PET-OMat-S (machine-learned potential) predicts that Zn3TeS2 (I2_12_12_1, no. 24) has a bulk modulus B of 63 GPa.
LDA (VWN) gives Ti3In (Pm-3m) a N(E) within ~0.2 eV of E_F of 1.095 states/eV per atom.
PBEsol gives Ba2RuSnO6 (P4/mmm, no. 123) a N(E) within ~0.2 eV of E_F of 0.432 states/eV per atom, a Voigt–Reuss–Hill shear modulus of 92.73 GPa, an aggregate Young's modulus Y (VRH) of 233.2 GPa, a C11 of 283.6 GPa, a C12 of 111.1 GPa and a C13 of 90.87 GPa.
r2SCAN predicts that BaAu2SiTe3Se (P1, no. 1) has a minimum optical phonon frequency ω_min at the Γ point (imaginary modes negative) of 19.54 cm⁻¹.